{"compound": "Pbam Ti9Se2(010) on I4/mmm TaNi2(001)", "method": "r2SCAN+rVV10", "ideal work of separation (W_sep) [J/m²]": 3.37, "shortest nearest-neighbor distance across the interface [Å]": 2.25, "contact potential difference Φ(film) − Φ(substrate) [eV]": -1.18}
{"compound": "BeO(11-20) covered by rhombohedral GeTe(11-20)", "method": "r2SCAN+rVV10", "ideal work of separation (W_sep) [J/m²]": 0.258, "shortest nearest-neighbor distance across the interface [Å]": 3.19, "interface dipole [eV]": -0.0323}